Calculated properties

amorphous Al2O3 with 7.2 OH per nm², full inhibitor layer of benzoic acid (bound by PhCOOH + OH* → C7H5O2* + H2O), 1.11 nm² cell, 4.5 molecules per nm² | ωB97M-V//r2SCAN+rVV10 (remark: r2SCAN+rVV10 missed its lab check on layers' densities and losses; one patch of a glass that a learned potential made; the slab has a lower form) | mean reaction energy, ΔE_rxn, per molecule: -0.79 eV | ΔE for re-adding the most weakly bound molecule to the layer: -0.86 eV